First-principles data

compound & case & theory & remark & G$_{rel}$ of the product complex (25 °C, reference: infinitely separated reactants) [kJ/mol] \\
\hline
the aqueous cleavage of the Si-O bond of Si(OH)F2-OSi(OH)3 (a cluster model of SiO2) by HF with H3O⁺ & 3 further explicit waters, etchant at 1 mol/L, its parts already together, associative path & PBE0-D3(BJ)/SMD//B3LYP-D4 & this method missed its lab check & 27.3 \\
cleavage of the Sn–O bond by aqueous HF$_2$⁻ in the Sn(OH)$_3$-OSn(OH)$_3$ cluster model of SnO$_2$ & pathway with the entering group first bound to the metal, at 1 M etchant with 3 more explicit waters & ωB97M-V/SMD//B3LYP-D4 & this method missed its lab check; includes the metal's uptake of water; the metal may hold too few waters; forms with a further bridge, which can be much lower, were left out & -102.1 \\
aqueous cleavage of the Si-N bond of SiCl(OH)2-NHSiH3 (a cluster model of nitride with leftover Cl) by water & +3 explicit H2O, pure H2O, associative & ωB97M-V/SMD//B3LYP-D4 & this method missed its lab check & -18.2 \\
the aqueous cleavage of the Si-O bond of SiF3-OSO2OH (a cluster model of SiO2 in sulfuric acid) by water & 3 further explicit waters, in pure water, associative path & r2SCAN-D4/SMD//B3LYP-D4 & this method missed its lab check & -80.3 \\